Formula & Space group & Case & Functional & Result \\
\hline
SrAl2Sb2O7 & R-3, No. 148 & - & G0W0@r²SCAN & computed G0W0 band gap 5.63 eV \\
VZnAl2 & P4/mmm, No. 123 & - & DFT-r2SCAN & largest atomic magnetic moment 1.66 μB; μ0M 0.00 T; spin polarization ratio at the Fermi energy (absolute value) 0.00 %; energy of the lowest non-ferromagnetic order relative to the ferromagnetic state -37 meV per magnetic atom \\
ZrPtZn5 & P4/mmm & (312) surface & DFT-r2SCAN & vacuum work function 3.9 eV \\
TiGe & Pnma & - & DFT-r2SCAN & ρ × λ 44.8 10⁻¹⁶ Ω m²; resistivity–mean free path product along the most favorable axis 43.7 10⁻¹⁶ Ω m²; worst-axis ρλ product 45.8 10⁻¹⁶ Ω m²; spin polarization of the current (negative for minority spin) 0.00 % \\
Al2SiTe & P-3m1 & - & DFT-HSE06 & computed energy gap 0.5 eV \\
AgCdInS3 & I-42d & - & G0W0@r²SCAN (with r²SCAN's spin-orbit coupling added) & computed smallest direct gap from G0W0 with spin-orbit coupling 1.66 eV; computed energy of the minimum direct gap above Eg in G₀W₀ with SO coupling 0.00 eV \\
Gd2B4O9 & P-1, No. 2 & - & DFT-r2SCAN & volume 9 Å³ per atom \\
YbSi3 & I4/mmm, No. 139 & (100) facet & DFT-r2SCAN & vacuum work function 4.3 eV \\
Ga2SiTe & I-42d, No. 122 & (211) facet & DFT-r2SCAN & surface energy γ 0.7 J/m^2 \\
Ca3Ni4Si4 & Immm, No. 71 & - & DFT-r2SCAN & density 4.13 g/cm³; decomposition energy (negative if stable) 39 meV atom⁻¹; energy of cohesion 4.54 eV per atom; density of states at the Fermi level 0.46 per eV per atom \\
ScNbGe & I4/mmm & - & DFT-r2SCAN & ΔHf -0.7 eV per atom \\
Tl2ZnTe2 & Ibam, No. 72 & - & G0W0@r²SCAN (with r²SCAN's spin-orbit coupling added) & computed smallest direct gap from G0W0 with spin-orbit coupling 1.52 eV; computed energy of the minimum direct gap above Eg in G₀W₀ with SO coupling 0.46 eV \\
AuHg & Pm-3m, No. 221 & - & r²SCAN with the RPA's correction & RPA-corrected average energy of a set of vacancies 0.07 eV \\
Ca2CoGe2O7 & P-421m & (001) surface & DFT-r2SCAN & surface energy γ 1.0 J/m^2 \\
Er2MgSe4 & Fd-3m, No. 227 & (111) facet & DFT-r2SCAN & Ead (intact H2, r2SCAN) -0.24 eV \\
CrB-type yttrium monosilicide & - & (010) facet & DFT-r2SCAN & surface energy γ 1.1 J/m^2 \\
ordered Ba0.5Sr0.5O & R-3m, No. 166 & - & r²SCAN0 & ΔHf -2.8 eV per atom \\
Pb3CdNb2O9 & Cm, No. 8 & neutral V_O center, O-rich limit & DFT-r2SCAN & formation energy 3.4 eV \\
Fe4Al3Si & P4/mmm, No. 123 & (110) facet, slab: large & DFT-r2SCAN & adsorption energy E_ads of S at the r2SCAN level -2.18 eV \\
BeZnGe2Sb4 & I-42m & - & DFT-HSE06 & ΔHf 0.0 eV per atom \\
BiS2 & C2/m & (001) surface & band alignment in G0W0 (on r²SCAN's bands) & G0W0 ionization potential 5.74 eV; E_vac − E_CBM (G_0W_0) 4.01 eV \\
Cu2MoO4 & Fddd, No. 70 & H_i center & r²SCAN, against HSE06's band edges & position of the defect's donor level below E_CBM 1.51 eV; depth of the deepest CTL from the closest band edge 1.16 eV; defect acceptor level above the valence band edge 1.16 eV; E_f(H_i⁺, EF = E_VBM) 0.43 eV \\
HfSn15S32 & R-3m, No. 166 & - & r²SCANh & computed Eg (with SOC) 1.99 eV; density 4.39 g/cm³; decomposition energy (negative if stable) 15 meV atom⁻¹ \\
Cu2MgSiTe4 & I-42m & (103) surface & r²SCAN+rVV10 & surface energy γ 0.6 J/m^2 \\